Computed values

AlN(10-10) clean surface, reaction MeOH → OMe* + H* (dissociative adsorption), 0.93 nm² surface cell by r2SCAN+rVV10 → H-N bond length of the newly formed bond in the product 1.02 Å, O-Al bond length of the newly formed bond in the product 1.71 Å
amorphous HfO2 with 6.7 OH per nm², N atom (bonded to 2 C and Mo; one of 2 alike) of intact adsorbed Mo(NMe2)4, coverage 0.84 per nm² by PBEsol ΔSCF on r2SCAN+rVV10 geometries (remark: not checked against measurements; one small patch, and a learned potential made the glass; a lower magnetic state wasn't used; at best metastable, as a reacted form is lower) → N 1s XPS binding-energy shift relative to N bonded to 2 C and Mo in gaseous tetrakis(dimethylamino)molybdenum -0.55 eV
adsorbed CH3CNCH2 splitting into adsorbed CH3C and CH2N on θ-CuAl2(101) (Al/Cu-terminated) by optB88-vdW//rev-vdW-DF2 (remark: the same calculation in rev-vdW-DF2 missed its lab check) → intrinsic activation energy of the surface step, from the adsorbed reactant 1.32 eV
adsorbed dimethylamine on an adsorbate-free RuO2(110) surface, molecularly adsorbed at 0.85 per nm² by rev-vdW-DF2 (remark: the same calculation in r2SCAN+rVV10 missed its lab check) → adsorption energy, defined as E(adsorbate/surface) − E(surface) − E(free adsorbate) -2.19 eV
gaseous Ti(OMe)3, name: trimethoxotitanium by binary-encounter-Bethe (BEB) theory on G0W0 levels//ωB97X-D3(BJ) (remark: not checked against measurements) → total electron-impact ionization cross section at 8 eV 0.0602 Å², total electron-impact ionization cross section at 10 eV 0.206 Å², total electron-impact ionization cross section at 12 eV 1.05 Å², total electron-impact ionization cross section at 15 eV 2.70 Å², total electron-impact ionization cross section at 20 eV 6.67 Å², total electron-impact ionization cross section at 30 eV 12.4 Å²
gaseous InCl3(NMe3), name: trichloro(trimethylamine)indium by G0W0@ωB97X-D3(BJ)//ωB97X-D3(BJ) (remark: not checked against measurements) → BE of occupied level 8 (levels counted from the highest, degeneracies grouped) 14.6 eV, BE of occupied level 9 (levels counted from the highest, degeneracies grouped) 15.5 eV, BE of occupied level 10 (levels counted from the highest, degeneracies grouped) 17.4 eV, BE of occupied level 11 (levels counted from the highest, degeneracies grouped) 18.0 eV, BE of occupied level 12 (levels counted from the highest, degeneracies grouped) 21.2 eV, BE of occupied level 13 (levels counted from the highest, degeneracies grouped) 23.6 eV
Ga-Zn-O in the amorphous phase (Ga:Zn at. ratio 1:5), Zn atom (bonded to 4 O; 2.40 Å from the defect) at interstitial H (charge +1; as a hydroxyl; nearest metals Zn at 2.4 Å, Zn at 2.5 Å, Zn at 2.5 Å, Zn at 2.6 Å and Zn at 2.8 Å) by r2SCAN (remark: such values missed their lab check; a learned potential made the glass; includes a lasting rearrangement of the glass) → nuclear quadrupole coupling constant C_Q of ⁶⁷Zn 28.5 MHz, asymmetry parameter η of the electric field gradient tensor 0.55
OH-terminated amorphous InGaZnO4 (6.9 OH nm⁻²), F atom (in F4HMoO; bonded to Mo; accepting an H bond from O; one of 4 alike) of the adsorbed product of the step O-MoF5* + H2O → O-MoF4(OH)* + HF (earlier: MoF6 binds at O-H and loses F as HF), at a coverage of 0.86/nm² by PBEsol ΔSCF on r2SCAN+rVV10 geometries (remark: not checked against measurements; one small patch, and a learned potential made the glass; the surface is metastable, as it has a lower form; the product may have lower forms) → F 1s binding energy minus that of F bonded to Mo in gaseous MoF6 -3.67 eV
adsorbed Ti monomer on Mo(110) stretched biaxially by 1.5% by transition-state theory on PBEsol with r2SCAN+rVV10's prefactor (remark: not checked against measurements) → k_hop per path along the easiest direction (T = 25 °C) 1.5e+07 s⁻¹, k_hop per path along the easiest direction (T = 100 °C) 1.8e+08 s⁻¹, k_hop per path along the easiest direction (T = 250 °C) 2.9e+09 s⁻¹, k_hop per path along the easiest direction (T = 400 °C) 1.3e+10 s⁻¹
single Cd atom on freestanding 1T-ZrS2 monolayer with one S vacancy in the top S layer, at its adsorption site for approach from above by r2SCAN+rVV10 (remark: this method missed its lab check) → vertical displacement from the sheet midplane, upward positive 1.98 Å
F_O defect in a-Ga-Zn-O (Ga/Zn = 1/1), in place of an O atom that had three Ga nearest neighbors at 1.85, 1.86 and 1.87 Å by DD-PBE0 (remark: a learned potential made the glass; not checked against measurements; one site in one model) → reaction energy ΔE for V_O (charge 0) + ½F2 → filled site (charge +1) with EF at the conduction band minimum (negative if favourable) -3.19 eV, reaction energy ΔE for V_O (charge +2) + ½F2 → filled site (charge +1) with EF at the conduction band minimum (negative if favourable) -6.08 eV
amorphous GeSe2, reaction Se-Se + H2S → Se-SH + H-Se of one molecule with one Se-Se bond, at one 2.36 Å bond picked as typical, with the attacked Se bonded to 1 Se and 1 Ge, and the leaving Se to 1 Ge and 1 Se at an angle of 98° to the bond by r2SCAN on r2SCAN+rVV10 geometries (remark: barely checked against measurements; a learned potential made the glass; other bonds change too; probably about 0.2 eV too low, to judge by coupled cluster on molecules; the highest of 2 saddles) → reaction barrier measured from the free molecule and the empty glass 2.04 eV, barrier to reaction from the molecule's energetically most favourable state beside the bond 1.95 eV
tetragonal tungsten disilicide (space group I4/mmm), freestanding 1.14-nm-thick (110)-oriented thin film, 5 layers of atoms, upper face decorated with ordered nitrogen adatoms (5.6 nm⁻²), J ∥ [1-1-1], T = 300 K, decomposed by projected weight in spheres around the atoms by r2SCAN → relative contribution of adsorbed nitrogen to the ballistic conductance 3.5 %, layer-resolved ballistic conductance fraction (layer 1 from the top, mixed W–Si plane) 26.7 %, layer-resolved ballistic conductance fraction (layer 2 from the top, mixed W–Si plane) 16.1 %, layer-resolved ballistic conductance fraction (layer 3 from the top, mixed W–Si plane) 11.3 %, layer-resolved ballistic conductance fraction (layer 4 from the top, mixed W–Si plane) 11.2 %, layer-resolved ballistic conductance fraction (layer 5 from the top, mixed W–Si plane) 31.1 %
bare Co(0001) substrate, ordered monolayer of the phosphonic acid C10H6F17O3P (R-PO(OH)2 → RPO3* + H2, R = 1H,1H,2H,2H-perfluorodecyl), surface density 3.81 molecules per nm², 2 in each cell by r2SCAN+rVV10 on rev-vdW-DF2 geometries (remark: this kind of calculation missed its lab check; such changes were mostly too negative) → ΔΦ 0.65 eV
one P atom on free-standing monolayer h-BN with a four-atom hole (one N and its three neighbours) whose 6 rim atoms are replaced by O, where it lands by RPBE-D3(0) on r2SCAN+rVV10 geometries → total magnetic moment μ_tot (spin contribution) 3 μ_B
ZrO2 on Al2O3 (both amorphous), O vacancy (charge 0; 5.7 Å into the amorphous ZrO2 from the interface; nearest its centre are Zr at 1.8 Å, Zr at 1.9 Å and Zr at 2.1 Å) in a stack by PBEsol on HSE06 geometries (remark: atoms' shifts narrowly missed their lab check; one small model of the interface; includes a wider rearrangement of the stack) → initial-state contribution to the defect-induced Zr 3d binding-energy shift of an atom 1.8 Å from the defect's center -0.42 eV, initial-state contribution to the defect-induced Zr 3d binding-energy shift of an atom 1.9 Å from the defect's center -0.22 eV, initial-state contribution to the defect-induced Zr 3d binding-energy shift of an atom 2.1 Å from the defect's center -0.17 eV, initial-state contribution to the defect-induced O 1s binding-energy shift of an atom 2.3 Å from the defect's center 0.17 eV, defect-induced initial-state O 1s binding-energy shift for one atom 2.4 Å from the defect center (lower-valued of 2 site types at that distance) 0.25 eV, defect-induced O 1s XPS binding energy shift in the initial-state approximation for the one atom of the higher-valued of 2 types located 2.4 Å from the center of the defect 0.45 eV